First-principles data

Crystal & Space group & System & Theory & Remark & Net spin moment of the cell [μB] & Largest spin moment on one atom [μB] \\
\hline
NiO$_4$Se & Cmcm, #63 & tellurium dopant on a selenium site, substituted fraction x = 1/6 & DFT (PBEsol) & - & 12 & 1.560 \\
Li2AgMnCl6 & P1 & Se substituting for Cl (site 5 of 6), 16.7% Se & r2SCAN meta-GGA & doubtful & 3 & 3.885 \\
lanthanum iron aluminum oxide La$_2$FeAlO$_6$ & I4/m, #87 & zinc dopant on an iron site, substituted fraction x = 1/4 & r2SCAN meta-GGA & not the ground state & 14 & 4.005 \\
wolframite-type MoNiO$_4$ & P2/c, #13 & copper dopant on a nickel site, substituted fraction x = 1/4 & PBEsol+U & not the ground state & 7 & 1.678 \\
calcium aluminum oxide CaAl$_2$O$_4$ & P2$_1$/m, #11 & carbon dopant on an oxygen site (site 3 of 4), dopant: C, 12.5% & DFT (PBEsol) & - & 2 & 1.067 \\
rutile O$_2$Sn & P4$_2$/mnm, #136 & sodium dopant on a tin site, dopant: Na, 6.25% & r²SCAN+D3(BJ) & - & 3 & 0.483 \\
Ba$_2$Cl$_2$NiO$_{10}$Te$_4$ & P$\bar{1}$, #2 & neutral vacant chlorine site, cell size N$_{atoms}$ = 38 & r²SCAN+rVV10 & - & 3 & 1.652 \\
Cd$_2$S$_3$Se$_3$Zn$_4$ & P3m1, #156 & neutral native zinc interstitial, cell size N$_{atoms}$ = 48 & PBEsol+U & doubtful & 0.222 & 0.054 \\